crystal & space group & theory & result \\
\hline
La$_{2}$Cu$_{2}$Ag$_{3}$ & No. 12 & r²SCAN & unscreened Drude plasma energy 3.75 eV; smallest eigenvalue of the unscreened plasma frequency tensor 3.05 eV; lowest plasmon energy 10.39 eV; Q$_{LSP}$ (−ε′/ε″) at 633 nm 0.35; solar-weighted absorptance of an optically thick sample 39 %; visible light transmittance of a 10 nm film 29 % \\
Y6Ru5In & Cmmm & r²SCAN & unscreened Drude plasma energy 3.86 eV; smallest eigenvalue of the unscreened plasma frequency tensor 3.49 eV; lowest plasmon energy 11.15 eV; Q$_{LSP}$ (−ε′/ε″) at 633 nm 0.38; solar-weighted absorptance of an optically thick sample 41 %; visible light transmittance of a 10 nm film 39 % \\
La$_{2}$Zn$_{2}$Al & No. 65 & r²SCAN & unscreened Drude plasma energy 3.99 eV; smallest eigenvalue of the unscreened plasma frequency tensor 3.58 eV; lowest plasmon energy 12.29 eV; Q$_{LSP}$ (−ε′/ε″) at 633 nm 0.18; solar-weighted absorptance of an optically thick sample 39 %; visible light transmittance of a 10 nm film 24 % \\
Bi$_{2}$Pd$_{3}$RhO$_{8}$ & No. 2 & r²SCAN & unscreened Drude plasma energy 2.15 eV; smallest eigenvalue of the unscreened plasma frequency tensor 0.73 eV; solar-weighted absorptance of an optically thick sample 69 %; visible light transmittance of a 10 nm film 56 %; width of the hyperbolic frequency range 0.78 eV; interband ε$_{2}$ averaged over 800–2500 nm 2.7 \\
Cu$_{2}$Zn$_{3}$ & No. 164 & r²SCAN & unscreened Drude plasma energy 8.48 eV; smallest eigenvalue of the unscreened plasma frequency tensor 8.18 eV; lowest plasmon energy 11.59 eV; Q$_{LSP}$ (−ε′/ε″) at 633 nm 1.8; solar-weighted absorptance of an optically thick sample 22 %; visible light transmittance of a 10 nm film 35 % \\
Nb$_{5}$Pt$_{3}$ & No. 65 & r²SCAN & unscreened Drude plasma energy 4.39 eV; smallest eigenvalue of the unscreened plasma frequency tensor 3.48 eV; lowest plasmon energy 13.11 eV; Q$_{LSP}$ (−ε′/ε″) at 633 nm 0.20; solar-weighted absorptance of an optically thick sample 34 %; visible light transmittance of a 10 nm film 17 % \\
Sc$_{3}$IrZn$_{8}$ & No. 160 & r²SCAN & unscreened Drude plasma energy 2.41 eV; smallest eigenvalue of the unscreened plasma frequency tensor 1.52 eV; lowest plasmon energy 13.97 eV; solar-weighted absorptance of an optically thick sample 44 %; visible light transmittance of a 10 nm film 26 %; width of the hyperbolic frequency range 0.00 eV \\
Y4HfIr5 & P4/mmm & r²SCAN & unscreened Drude plasma energy 4.13 eV; smallest eigenvalue of the unscreened plasma frequency tensor 3.43 eV; lowest plasmon energy 13.01 eV; Q$_{LSP}$ (−ε′/ε″) at 633 nm 0.55; solar-weighted absorptance of an optically thick sample 38 %; visible light transmittance of a 10 nm film 41 % \\
V$_{2}$RhC & No. 160 & r²SCAN & unscreened Drude plasma energy 4.06 eV; smallest eigenvalue of the unscreened plasma frequency tensor 2.59 eV; lowest plasmon energy 11.84 eV; Q$_{LSP}$ (−ε′/ε″) at 633 nm 0.31; solar-weighted absorptance of an optically thick sample 33 %; visible light transmittance of a 10 nm film 14 % \\
CaPdGe$_{3}$ & No. 10 & r²SCAN & unscreened Drude plasma energy 4.30 eV; smallest eigenvalue of the unscreened plasma frequency tensor 2.49 eV; lowest plasmon energy 14.41 eV; solar-weighted absorptance of an optically thick sample 44 %; visible light transmittance of a 10 nm film 28 %; width of the hyperbolic frequency range 0.00 eV \\
Ti$_{2}$Nb$_{4}$Mo$_{3}$ & No. 164 & r²SCAN & unscreened Drude plasma energy 4.84 eV; lowest plasmon energy 10.82 eV; Q$_{LSP}$ (−ε′/ε″) at 633 nm 0.09; solar-weighted absorptance of an optically thick sample 32 %; visible light transmittance of a 10 nm film 17 %; width of the hyperbolic frequency range 0.00 eV \\
LaRuGa$_{3}$ & No. 221 & r²SCAN & unscreened Drude plasma energy 2.62 eV; lowest plasmon energy 13.27 eV; solar-weighted absorptance of an optically thick sample 54 %; visible light transmittance of a 10 nm film 31 %; interband ε$_{2}$ averaged over 800–2500 nm 21 \\
Y$_{2}$NiC$_{4}$ & No. 72 & r²SCAN & unscreened Drude plasma energy 2.67 eV; smallest eigenvalue of the unscreened plasma frequency tensor 1.94 eV; lowest plasmon energy 14.49 eV; solar-weighted absorptance of an optically thick sample 55 %; visible light transmittance of a 10 nm film 36 %; width of the hyperbolic frequency range 0.00 eV \\
Ca$_{2}$Cu$_{3}$ & No. 71 & r²SCAN & unscreened Drude plasma energy 4.94 eV; smallest eigenvalue of the unscreened plasma frequency tensor 4.02 eV; lowest plasmon energy 9.24 eV; Q$_{LSP}$ (−ε′/ε″) at 633 nm 1.1; solar-weighted absorptance of an optically thick sample 32 %; visible light transmittance of a 10 nm film 44 % \\
ZrWB$_{2}$ & No. 38 & r²SCAN & unscreened Drude plasma energy 3.33 eV; smallest eigenvalue of the unscreened plasma frequency tensor 2.90 eV; lowest plasmon energy 22.04 eV; solar-weighted absorptance of an optically thick sample 44 %; visible light transmittance of a 10 nm film 23 %; width of the hyperbolic frequency range 0.00 eV \\
Sc$_{6}$Ni$_{16}$Ga$_{7}$ & No. 225 & r²SCAN & unscreened Drude plasma energy 3.09 eV; lowest plasmon energy 14.44 eV; Q$_{LSP}$ (−ε′/ε″) at 633 nm 0.41; solar-weighted absorptance of an optically thick sample 37 %; visible light transmittance of a 10 nm film 29 %; interband ε$_{2}$ averaged over 800–2500 nm 38 \\